Calculated properties

AuIn4 [Ccce] | r2SCAN | N(E) within ~0.2 eV of E<sub>F</sub>: 0.376 states/eV per atom
lacunar spinel GaTa<sub>4</sub>Se<sub>8</sub>(001) slab, 5.2 Å slab | PBEsol | N(E) within ~0.2 eV of E<sub>F</sub>: 0.659 states/eV per atom
rhombohedral NiAl [R-3m] | r2SCAN | N(E) within ~0.2 eV of E<sub>F</sub>: 0.379 states/eV per atom | average band velocity magnitude at E<sub>F</sub>: 6.633 10⁵ m/s
ThAg2 [P6/mmm], (11-20) surface, 9.6 Å film | r2SCAN | N(E) within ~0.2 eV of E<sub>F</sub>: 0.960 states/eV per atom
hexagonal BeTiB(11-20) slab [P-6m2], 8.2 Å slab | PBEsol | N(E) within ~0.2 eV of E<sub>F</sub>: 0.570 states/eV per atom
Cu<sub>3</sub>Ni, (111)-oriented film, about 8 Å thick, with cobalt in place of the outermost copper | PBEsol (remark: doubtful) | N(E) within ~0.2 eV of E<sub>F</sub>: 1.306 states/eV per atom
tetragonal ZnZr<sub>2</sub>(101) slab [I4/mmm], 15.8 Å slab | PBE | N(E) within ~0.2 eV of E<sub>F</sub>: 1.089 states/eV per atom
tetragonal CoPtPdNi [P4mm] | PBE | N(E) within ~0.2 eV of E<sub>F</sub>: 1.103 states/eV per atom | average band velocity magnitude at E<sub>F</sub>: 3.390 10⁵ m/s | spin polarization around the Fermi energy: -64.81 % | largest atomic spin magnetic moment: 1.923 μB
HfCeN₂ [P4/mmm, no. 123], (110) facet, 9.5 Å thin film | PBE | N(E) within ~0.2 eV of E<sub>F</sub>: 0.854 states/eV per atom
tetragonal PrScAgZn(110) slab [P4mm], 4.7 Å slab | PBEsol (remark: doubtful) | N(E) within ~0.2 eV of E<sub>F</sub>: 2.316 states/eV per atom
MgAgAs-type YAuPb(110) slab, 14.3 Å slab | WC | N(E) within ~0.2 eV of E<sub>F</sub>: 0.387 states/eV per atom
RbSn<sub>3</sub>, (0001)-oriented film, about 8 Å thick, with lithium in place of the outermost rubidium | PBEsol | N(E) within ~0.2 eV of E<sub>F</sub>: 0.355 states/eV per atom
FeSb<sub>2</sub>, (010)-oriented film, with a thickness of about 13 Å | r2SCAN (remark: doubtful) | N(E) within ~0.2 eV of E<sub>F</sub>: 0.312 states/eV per atom
Hf4AgIn [C2/m], (100) surface, 17.5 Å film | rSCAN | N(E) within ~0.2 eV of E<sub>F</sub>: 0.982 states/eV per atom
orthorhombic Pd<sub>2</sub>Pt<sub>4</sub>Ge<sub>3</sub>(010) slab [Amm2], 5.8 Å slab | PBE (remark: doubtful: the k-mesh, or the interpolation on it, may be too coarse) | N(E) within ~0.2 eV of E<sub>F</sub>: 0.411 states/eV per atom
W2AlN [P63/mmc], (10-10) surface, 9.8 Å film | PBE | N(E) within ~0.2 eV of E<sub>F</sub>: 0.532 states/eV per atom